Simulation summary

Calculations on a nearest-neighbor v_Al–Sc_Al pair in wurtzite AlN (in the q = -3 charge state) with r2SCAN (remark: such values missed their lab check, which had only other elements) yield a mean initial-state Al 2p binding energy shift of 2 atoms at 2.7 Å from the defect centre, relative to the pristine crystal of -1.67 eV, an initial-state Al 2p core-level binding energy shift relative to the pristine crystal for an atom 3.4 Å from the defect center of -1.69 eV, an initial-state Al 2p core-level binding energy shift relative to the pristine crystal for an atom 3.5 Å from the defect center of -1.21 eV, an initial-state Al 2p core-level binding energy shift relative to the pristine crystal for an atom 3.7 Å from the defect center of -1.02 eV, a mean initial-state Al 2p binding energy shift of 2 atoms at 4.0 Å from the defect centre, relative to the pristine crystal of -1.69 eV and a mean initial-state Al 2p binding energy shift of 2 atoms at 4.2 Å from the defect centre, relative to the pristine crystal of -1.61 eV. With rev-vdW-DF2, we obtain for solid Hf(C8H16NO)4 (C8H16NO has SMILES CC(C)N=C([O-])C(C)(C)C) (molecular crystal, space group Cc, 2 formula units per primitive cell, hypothetical packing copied from the Zr analogue) (remark: this method missed its lab check on differences between like compounds; this functional's sublimation energies depend on the pseudopotentials) a ΔE_sub (static, no vibrations) of 162.3 kJ/mol, a subl. enthalpy (298 K) of 158.8 kJ/mol, a static sublimation energy without molecular relaxation of 169.1 kJ/mol and a ΔE_intra (crystal conformation → relaxed gas-phase conformation) of -6.7 kJ/mol. Calculations on Pb_Zn in MgZnSe2 (space group P-4m2) (ordered alloy, chemical potentials referenced to the elemental phases) with rev-vdW-DF2 with HSE06 band edges (remark: not checked against measurements) yield an energy of defect formation with the Fermi level at the gap centre of 1.47 eV and a q minimizing the formation energy E_f(q) at EF = Eg/2 above the VBM of 0.00 e. Calculations on the reaction Si-N + H2S → Si-SH + H-N of one molecule with one Si-N bond in Si2N2O (amorphous) (a single 1.75 Å bond taken as typical, Si under attack has 1 Si–O and 3 Si–N bonds, leaving N bridges 3 Si with angles of 87° and 134° to the attacked bond) with r2SCAN+rVV10 (remark: a learned potential made the glass) yield a calculated zone-centre energy gap of the cell prior to the molecule's arrival of 4.11 eV and a calculated supercell band gap at Γ with the unreacted molecule nearby of 4.00 eV. With r2SCAN+rVV10, we obtain for the reaction S(g) → S(surface) on initially bare NiSi(010) surface (Pnma, shortest axis b) at an adsorbed S coverage of 0.9 nm⁻² (periodic surface cell, 1.13 nm² in area) (remark: not checked against measurements; a rebuilt layer, which a real surface needn't reach; the starting surface has a lower form) a mean energy of reaction for building up this coverage from zero of -5.23 eV. With rev-vdW-DF2, we obtain for an ordered monolayer of C6H6O (R-OH → RO* + ½ H2, R = phenyl) on bare (110) surface of NiAl (coverage 4.33 molecules nm⁻², 2 per surface cell) an average number of bonds anchoring the adsorbate to the surface of 2 per molecule and an average O–Al bond length (molecule–surface) of 1.96 Å. Calculations on the reaction Al(CH3CH(CH2)CH3)2(dmap)* → Al(CH3CH(CH2)CH3)(dmap)* + CH3CH(CH2)CH3* on Al/Cu-terminated θ-CuAl2(101) (dmap: 1-dimethylamino-2-propoxide) with RPBE//rev-vdW-DF2 yield an activation energy from the adsorbed reactant of 1.14 eV and a transition-state level on the energy profile, with the gas-phase reactant as zero of 1.21 eV. Calculations on W diffusion along the Σ7 (21-30)[0001] symmetric tilt grain boundary in hcp Ru with PBEsol (remark: the same calculation in r2SCAN missed its lab check) yield a migration barrier of the W_Ru–V_Ru complex in the [0001] direction of 1.60 eV, a migration barrier of the W_Ru–V_Ru complex in the [4-510] direction of 2.66 eV and a diffusion barrier of the W interstitial or interstitialcy along [0001] of 1.33 eV. Calculations on Mg4/Mo(110) (without surface reaction) with PBEsol (remark: the same calculation in r2SCAN+rVV10 missed its lab check; a larger cell may hold a lower, longer shape) yield an energy of the heaped or upright form relative to the flat-lying form of 1.53 eV. With binary-encounter-Bethe (BEB) theory on G0W0 levels//ωB97X-D3(BJ), we obtain for gaseous RhF(NH2) (name: amidofluororhodium) (remark: not checked against measurements; a ground state's spin is unsure) a ⟨σ_ion v⟩ for Maxwellian electrons at kT_e = 2 eV of 3e-16 m³/s, a ⟨σ_ion v⟩ for Maxwellian electrons at kT_e = 3 eV of 2.3e-15 m³/s, a ⟨σ_ion v⟩ for Maxwellian electrons at kT_e = 5 eV of 1.4e-14 m³/s and a ⟨σ_ion v⟩ for Maxwellian electrons at kT_e = 10 eV of 7e-14 m³/s. With r2SCAN-D4/SMD//B3LYP-D4, we obtain for water attack facilitated by H3PO4(aq) on the SiN_x model cluster Si(NH2)3-N(SiH3)2 with rupture of the Si–N bond (plus 3 explicit H2O, etchant conc. 1 M, proceeding associatively) (remark: this method missed its lab check; probably overstates the barrier, as another protonated group would leave first; another of the molecules may react from a side branch more easily; ωB97M-V's Si-N barriers are far below those from measured etch rates) an effective activation Gibbs energy at 25 °C (maximum rise above the lowest preceding minimum, reactants included) of 60.4 kJ/mol and a log10(k_Eyring/s⁻¹) per bond at 25 °C with 1 mol/L etchant of 2.2. Calculations on a nearest-neighbor W_Hf–C_O pair in HfZrO4 (space group Pc) (polar orthorhombic phase, Hf and Zr in alternate (001) planes, charge -1, at a 3-fold site of O, C1 symmetry, local vibrational mode: the only one, mainly a stretch of W-C) with r2SCAN (remark: its lab check passed, but had no case like this) yield a harm. freq. of 1031 cm⁻¹ and a harmonic frequency with ¹³C substituted for ¹²C at the defect C atom of 993 cm⁻¹. Calculations on a surface Ga atom (bonded to 2 As, and to O of the adsorbate; 0.6 Å below the adsorbate-free surface's top heavy atom) beside adsorbed atomic O on bare GaAs(110) (coverage 0.74 per nm²) with r2SCAN on r2SCAN+rVV10 geometries (remark: a bond of the surface opens) yield a net Bader charge of the gallium atom in the ground state of 1.00 e and a Ga Bader charge (core-hole state, incl. hole charge) of 1.03 e. Calculations on an O atom (bonded to 3 Ga at 1.85 to 2.01 Å) in amorphous Ga-Zn oxide (Ga:Zn = 5:1) (defect-free, quenched sample 8) with HSE06 on r2SCAN geometries (remark: such values missed their lab check; a learned potential made the glass) yield a ¹⁷O QCC (C_Q) of 5.89 MHz. Calculations on the reaction O-WF5* + BH3 → O-WHF4* + BH2F (ligand swap with a co-reactant; following O-H* + WF6 → O-WF5* + HF; the grafted W is bonded to one O of the surface) on hydroxylated α-cristobalite SiO2(101) with 4.9 single silanols per nm² (slab model with a 1.63 nm² lateral cell) with r2SCAN+rVV10 (remark: not checked against measurements) yield an adsorption energy of the reactant before it reacts (negative values mean binding) of -0.92 eV, an energy of reaction between isolated reactants and isolated products of 0.22 eV, a reaction energy from separated reactants to separated products, best site found of 0.11 eV, an energy of reaction from isolated reactants to adsorbed products, before any product desorbs of -0.41 eV and a desorption energy E_des (gaseous product) of 0.63 eV. Calculations on Zn on B's site in zinc-blende BN (charge +1, spin 1, about C3v symmetry, nucleus: B with 4 N at 1.56 to 1.57 Å, 2.78 Å from the atom with the most spin, mean of 6 alike) with r2SCAN on HSE06 geometries (remark: in a test radical the isotropic part was over 25% off the all-electron value) yield an isotropic hyperfine parameter a for ¹¹B of -2.18 MHz and an A_dip(¹¹B) (A∥ = A_iso + 2A_dip) of 0.20 MHz. Calculations on Be on Si's site next to Mg on Si's site in 4H-SiC (space group P63mc) (4H polytype, charge -1, spin 1/2, on the hexagonal site of Si and the hexagonal site of Si, about C1 symmetry, nucleus: Mg with 4 C at 2.06 to 2.19 Å, part of the defect, 2.17 Å from the atom with the most spin) with r2SCAN on HSE06 geometries (remark: may be spin-contaminated; the isotropic part lacks core polarization) yield an A_iso(²⁵Mg) of 4.47 MHz and an axial component b of the ²⁵Mg hyperfine tensor (A∥ = A_iso + 2b) of 2.26 MHz. With a mean-field microkinetic model on r2SCAN+rVV10//rev-vdW-DF2 (worse than guessing on published processes), we obtain for thermal ALD of ZrAl3 on Al-terminated D023-ZrAl3(110) from Zr(CH3O)(MeCp)2(CH3), then Al(CH3)3 (doses: 10 Pa for 2 s then 100 Pa for 10 s, with 5 s purges) (remark: this model missed its lab check; the model has no sink for the precursor's carbon, so any that stays limits growth; the cycles deposit an excess of the co-reactant's metal, with solid C favoured; the co-reactant alone keeps depositing its own metal) a net Al growth per cycle at 400 °C of 67 atoms/nm² and a net Zr growth per cycle at 400 °C of 0.00 atoms/nm². With binary-encounter-Bethe (BEB) theory on G0W0 levels//ωB97X-D3(BJ), we obtain for gaseous GeCl3(NMe2) (name: trichloro(dimethylamino)germane) (remark: not checked against measurements) a total electron-impact ionization cross section Q_ion(10 eV) of 0.0568 Å², a total electron-impact ionization cross section Q_ion(12 eV) of 0.339 Å², a total electron-impact ionization cross section Q_ion(15 eV) of 2.59 Å², a total electron-impact ionization cross section Q_ion(20 eV) of 7.58 Å², a total electron-impact ionization cross section Q_ion(30 eV) of 14.6 Å² and a total electron-impact ionization cross section Q_ion(50 eV) of 20.2 Å². Calculations on SiH2I adsorbed on Si-terminated IrSi(011) (axes b < a < c) precovered with 4.4 PF3 per nm² (slab area 1.57 × 10⁻¹⁴ cm² per cell) with rev-vdW-DF2 (remark: an adsorbed state may be short-lived) yield a net charge of the adsorbed species by Bader analysis of -0.11 e, a ΔΦ_ads of 0.07 eV and a largest harmonic frequency of the adsorbed species of 2168 cm⁻¹. With BEEF-vdW on rev-vdW-DF2 geometries, we obtain for an ordered monolayer of the silanetriol C18H40O3Si (O-H* + R-Si(OH)3 → O-Si(OH)2R* + H2O, R = octadecyl) on hydroxylated (-111) surface of monoclinic ZrO2, with 4.5 bridging OH per square nanometre (remark: not checked against measurements; the silanes aren't cross-linked; a small difference, which magnifies errors; at one density or more, includes a rearrangement of the surface; at one density or more, protons moved, so the layer isn't quite the equation's product) an incremental reaction energy per added molecule (2.25 → 4.51 nm⁻², negative if exothermic) of -0.6 eV. Calculations on an N atom (in N2O; bonded to N, and to C of the surface) of reacted N2O (turned into CH3N2O (with CH3 from the slab, on Si)) on (111)-oriented silicon with its outermost atoms capped 1:1 by CH3 (surface concentration Γ = 0.87 nm⁻²) with HSE06 ΔSCF on r2SCAN+rVV10 geometries (remark: other products may be lower; less sure, as electrons probably drifted into a level that the hole pulls down) yield a BE(N 1s) relative to E_vac of the surface prior to adsorption (single-line experimental calibration) of 403.77 eV. Calculations on the bond-breaking step that turns adsorbed CHN(CH)CHCHN into adsorbed CHN(C)CHCHN plus hydrogen adatom on Co/Si-terminated CoSi2(110) with harmonic transition-state theory on r2SCAN+rVV10//rev-vdW-DF2 (remark: the same calculation in rev-vdW-DF2 missed its lab check on barriers) yield a log10 of the forward rate coefficient in s⁻¹ at 200 °C of 4.3, a log10 of the forward rate coefficient in s⁻¹ at 300 °C of 5.8 and a log10 of the forward rate coefficient in s⁻¹ at 400 °C of 6.9. With HSE06, we obtain for the oxygen vacancy near the interface between Al2O3 and As-terminated GaAs(001) (a-Al2O3, 2.2 Å from interface 1 = upper As-terminated GaAs(001) surface in contact with Al2O3, 4×Al coordination) (remark: one site in one model; a nearby site is lower; a lower state of another sort isn't counted; includes a wider rearrangement of the stack; not converged with the cell's size; a lower structure may be missing; this method missed its lab check) a disproportionation energy U_eff for 2 D^q → D^(q+1) + D^(q−1), q = +1 of -0.01 eV.